According to r2SCAN, the (0001) surface of Cs3Sc8Th3Se16 in R-3m has a work function φ of 1.50 eV.

According to HSEsol, Ca2ZnH6 in P4_2/mnm has a formation energy from the elements of -0.27 eV per atom.

According to r2SCAN, ZrHg2 in P4/mmm has a formation energy from the elements of 0.04 eV per atom.

According to PBEsol, Hf10InGa3C6Sb in P3m1 has a bulk elastic modulus of 143 GPa.